DFT results

[r²SCAN] ScAlTe₃ (P2₁/m): lowest optical phonon at the zone centre (negative if imaginary) = 32.31 cm⁻¹
[PET-OMAD-S (machine-learned potential)] PdAu₂In (I4̄m2): lowest optical phonon at the zone centre (negative if imaginary) = 81.27 cm⁻¹
[GGA-PBEsol] Sc3Co (P63/mmc): lowest optical phonon at the zone centre (negative if imaginary) = -118.2 cm⁻¹
[GGA-PBEsol] Ge₄C (R3m), (0001) plane strained biaxially by +2%: lowest optical phonon at the zone centre (negative if imaginary) = 49.26 cm⁻¹